{"compound": "gaseous MoO2I2", "system": "10 Pa in 100 Pa of N2", "method": "unimolecular rate theory on ωB97M(2)//PBE0-D3(BJ)", "remark": "the same calculation in ωB97M-V missed its lab check on main-group rates", "log10 of an upper bound on the total one-step unimolecular decomposition rate in s⁻¹ at 100 °C": -24.2, "log10 of an upper bound on the total one-step unimolecular decomposition rate in s⁻¹ at 200 °C": -16.1, "log10 of an upper bound on the total one-step unimolecular decomposition rate in s⁻¹ at 300 °C": -11.0, "log10 of an upper bound on the total one-step unimolecular decomposition rate in s⁻¹ at 400 °C": -7.5, "temperature at which the upper bound on the total single-step unimolecular decomposition rate constant reaches 0.01 s⁻¹ [°C]": 670}
{"compound": "bare Ru(0001)", "system": "surface Ru atom (bonded to 9 Ru, and to N of the adsorbate; 0.1 Å above the adsorbate-free surface's top heavy atom; one of 2 alike) beside intact adsorbed NH2, coverage 0.99 per nm²", "method": "r2SCAN+rVV10", "shortest Ru–Ru bond [Å]": 2.61, "longest Ru-Ru bond distance [Å]": 2.73, "Ru–N bond length to the adsorbate [Å]": 2.11}
{"compound": "low-density amorphous InGaZnO₄ (4.75 g/cm³)", "system": "Ga atom (bonded to 4 O; 3.64 Å from the defect) at an O vacancy (charge 0; the missing O was bonded to 1 In and 2 Ga; nearest metals In at 1.6 Å, Ga at 1.6 Å, Ga at 2.5 Å, Ga at 3.3 Å and Ga at 3.6 Å)", "method": "DFT (r2SCAN)", "remark": "such values missed their lab check; a learned potential made the glass; includes a lasting rearrangement of the glass", "⁷¹Ga quadrupolar coupling constant C_Q [MHz]": -15.4, "asymmetry parameter of the nuclear quadrupole interaction": 0.77}
{"compound": "α-quartz SiO2", "space_group": "P3221", "system": "As on Si's site next to Ge on Si's site, charge 0, spin 1/2, about C1 symmetry, nucleus: O with 1 Si at 1.63 Å and 1 As at 1.73 Å, 1.73 Å from the atom with the most spin", "method": "hybrid DFT (HSE06)", "remark": "this charge is never the stable one", "oxygen-17 hyperfine interaction tensor eigenvalue closest to zero [MHz]": -19.4, "principal component of A(¹⁷O) with the second-largest magnitude [MHz]": -19.8, "¹⁷O HFC principal value Aii (greatest in magnitude) [MHz]": -36.4, "core-polarization contribution to the ¹⁷O isotropic hyperfine coupling constant [MHz]": 3.42}